Calculated properties

Formula	Symmetry	Case	Method	Remark	Surface energy per unit area [J/m^2]
Pd6CuAl2	Fmmm	(100) surface, 4.0 Å film	DFT-HSE06	doubtful: it includes the strain energy of another functional's geometry	1.51
Ni2 Pd1 Sc4 Zn1	#166	(10-10)-oriented surface, 6.5 Å film	HSEsol	doubtful: it includes the strain energy of another functional's geometry	1.60
ordered In0.4Ga0.2Al0.4Sb	#119	(100)-oriented surface, 8.9 Å film	DFT-r2SCAN	-	0.53
Sc5 Si1 Te4	#87	(100)-oriented surface, 18.2 Å film	r²SCAN+D3(BJ)-ATM	doubtful: it includes the strain energy of another functional's geometry	0.99
Hf2MoZn2	Cmmm	(100) surface, 7.3 Å film	DFT-r2SCAN	-	2.02
Al2 Ni2 Y1	#139	(100)-oriented surface, 8.1 Å film	PET-OMat-S (machine-learned potential)	-	1.40
SrAuIn	Pnma	(010) surface, 7.1 Å film	PET-OMat-S (machine-learned potential)	-	0.62
Li2Ba2ZrS5	C2/m	(010) surface, 6.0 Å film	DFT-PBEsol	-	0.79
ordered Mg0.5Zn0.5Sc	#123	(110)-oriented surface, 4.7 Å film	DFT-HSE06	doubtful: it includes the strain energy of another functional's geometry	1.22
Ba3 Cu1 In1	#12	(110)-oriented surface, 8.4 Å film	HSEsol	doubtful: it includes the strain energy of another functional's geometry	0.35
Co1 Cu5 Ni2	#160	(11-20)-oriented surface, 5.0 Å film	DFT-r2SCAN	-	2.11
Hf1 Mo1 Pd1 Ti1	#99	(110)-oriented surface, 6.8 Å film	DFT-HSE06	doubtful: it includes the strain energy of another functional's geometry	2.20